First-principles data

Tl2Fe3S4 (C2/m)
functional: HSE06 hybrid DFT
density of states within about 0.4 eV of the Fermi level: 0.358 states/eV per atom

Fr2RbLuF6 (Fm-3m, No. 225), (1 1 0) surface, film thickness 10.2 Å
functional: PET-MAD-S 1.6 (machine-learned potential)
surface energy: 0.3 J/m²

Zr4VCN4 (Cm, No. 8)
functional: DFT (PBEsol)
density of states within about 0.4 eV of the Fermi level: 0.389 states/eV per atom

SrRuO3 (Imma, No. 74)
functional: DFT (PBEsol)
remark: doubtful: two programs disagree under PBEsol
reflectance at 589 nm: 15.17 %
extinction coefficient at 589 nm: 0.787

Mo8IrRuPt4Ni2 (Imm2, No. 44)
functional: PET-OMat-S (machine-learned potential)
shear modulus (Hill average): 93.28 GPa
Young's modulus (Hill average): 249.4 GPa
highest zone-centre vibration of the computed cell: 238.9 cm⁻¹
energy of mixing from Mo4RuPt2Ni and Mo4IrPt2Ni in the Amm2 structure: 0.188 meV/atom
Poisson's ratio (Hill average): 0.337
longitudinal speed of sound in a polycrystal: 5.251 km/s

BaAsF (Cmcm, No. 63), (0 0 1) surface, film thickness 6.5 Å
functional: optPBE-vdW
electron affinity: 3.3 eV

MgRuNiGa (F-43m, No. 216)
functional: BEEF-vdW
remark: doubtful: it includes the strain energy of another functional's geometry
formation energy: -0.3 eV per atom

Pd2PtZn2O8 (C2/m, No. 12)
functional: r2SCAN meta-GGA
remark: doubtful
hole mass (harmonic mean over directions): 2.943 m_e

Mo2Rh2Pt5 (C2/m, No. 12), (1 0 0) surface, film thickness 16.5 Å
functional: vdW-DF2
remark: doubtful: it includes the strain energy of another functional's geometry
surface energy: 1.4 J/m²

ordered Sc0.5Al0.25In0.25N (Pm, No. 6)
functional: DFT (PBEsol)
remark: doubtful
hole mass (harmonic mean over directions): 2.053 m_e

La3Rh2In3 (P-62m)
functional: SevenNet-0 (machine-learned potential)
bulk modulus: 65 GPa

ZrGe2N4 (Cc, No. 9), In dopant on a Zr site (InZr), doped with 25% indium
functional: DFT-LDA
net spin moment of the cell: 0.999 μB
largest spin moment on one atom: 0.385 μB